crystal & symmetry & system & method & remark & energy of substitution [eV] \\
\hline
Mg2AuGa2 & C2/m & copper replacing gold, 1 in 6 & r²SCAN & - & 0.90 \\
Zr4RhCo & I422 & scandium replacing zirconium, 1 in 16 & r²SCAN & - & -0.02 \\
Hf2PdAl3 & P63/mmc & Si substituting for Al, 1 in 18 & r²SCAN & - & -0.09 \\
MgCdS2 & P-4m2 & gold replacing magnesium, 1 in 8 & GGA-PBEsol & - & 3.98 \\
La4Ga3Sn & Pmm2 & zinc replacing gallium (site 1 of 3), 1 in 12 & GGA-PBEsol & - & 0.86 \\
cubic Cu3N & - & germanium replacing nitrogen, 1 in 8 & PET-MAD-S 1.6+D3(BJ) (machine-learned potential) & - & 1.39 \\
Zr4AlN3 & P63/mmc & oxygen replacing nitrogen (site 1 of 2), 1 in 18 & r²SCAN & - & -1.37 \\
BiInS3 & Pnma & cadmium replacing bismuth, 1 in 8 & PET-OMAD-S (machine-learned potential) & - & 0.56 \\
NbVC & P3m1 & germanium replacing carbon (next to 6 V), 1 in 12 & r2SCAN+SOC & - & 3.76 \\
Hf3ZnGa3 & C2/m & Cd substituting for Ga (next to 1 Ga, 5 Hf and 3 Zn), 1 in 18 & r2SCAN+SOC & doubtful: it includes the strain energy of another functional's geometry & 1.34 \\
GeS & Amm2 & tin replacing germanium (4-fold site), 1 in 12 & LDA & doubtful: it includes the strain energy of another functional's geometry & -0.26 \\
Ni13Al3 & Amm2 & zinc replacing aluminum (next to 2 Al and 10 Ni), 1 in 6 & MACE-MPA-0 (machine-learned potential) & - & 1.01 \\
TiNbC & R3m & P substituting for C (site 2 of 2), 1 in 8 & MACE-MPA-0 (machine-learned potential) & - & 0.79 \\
MgYRh & P31m & hafnium replacing yttrium, 1 in 9 & GGA-PBEsol & - & 0.55 \\
Mg5GaSn & P4/mmm & cadmium replacing gallium, 1 in 8 & TPSS & doubtful: it includes the strain energy of another functional's geometry & 0.46 \\
RhSi3As2 & P1 & palladium replacing rhodium (site 2 of 2), 1 in 6 & r²SCAN & - & 1.07 \\
Sc2Si3 & Fdd2 & Ta substituting for Sc, 1 in 12 & optB88-vdW & doubtful: it includes the strain energy of another functional's geometry & 1.25 \\
AsP & R-3m & Te substituting for P, 1 in 26 & rMS-RPBEl & doubtful: it includes the strain energy of another functional's geometry & 1.27 \\
Hg5O4Br2 & Ibam & In substituting for Hg (site 1 of 3), 1 in 20 & mBEEF & doubtful: it includes the strain energy of another functional's geometry & -2.55 \\
Cu2HgSnS3Te & Cm & phosphorus replacing sulfur (site 2 of 2), 1 in 12 & r²SCAN & - & 0.92 \\
tetragonal Pt3Al & P4/mbm & arsenic replacing aluminum, 1 in 8 & r²SCAN & - & 2.56 \\
K2NaSbCl6 & R3 & radium replacing potassium (site 2 of 2), 1 in 8 & HSE & doubtful: it includes the strain energy of another functional's geometry & -0.17 \\
TaNb2MoS8 & P1 & antimony replacing niobium (site 2 of 2), 1 in 4 & HSE & doubtful: it includes the strain energy of another functional's geometry & 5.40 \\
Mg5Pd2Cu & Pbam & calcium replacing magnesium (13-fold site), 1 in 20 & HSE & - & 0.54 \\
CsCl-type NiAl & - & ruthenium replacing nickel, 1 in 16 & HSE & doubtful: it includes the strain energy of another functional's geometry & -0.37 \\
ilmenite-type ZnTiO3 & R-3 & Cd substituting for Zn, 1 in 8 & HSE & - & 0.95 \\
ZrTi2PdO & I4/mcm & chlorine replacing oxygen, 1 in 6 & MACE-MPA-0 (machine-learned potential) & - & 5.34 \\
Sc2CoPt3Si4 & P-4m2 & arsenic replacing silicon (site 3 of 3), 1 in 16 & r²SCAN & - & 0.58 \\
Zr3Ti3GaSb2 & P-62m & Pb substituting for Sb, 1 in 6 & HSE & - & 1.61 \\
Rh2CoAl4 & P4/mmm & nickel replacing rhodium (site 1 of 2), 1 in 8 & r²SCAN & - & 0.63 \\
Zn4S2SeTe & P3m1 & iodine replacing tellurium (site 1 of 2), 1 in 8 & PET-MAD-S 1.6 (machine-learned potential) & - & 0.23 \\
MgBe2Zn2S5 & R3m & Ga substituting for Zn (site 2 of 2), 1 in 6 & r2SCAN+D4 & doubtful: it includes the strain energy of another functional's geometry & 2.10 \\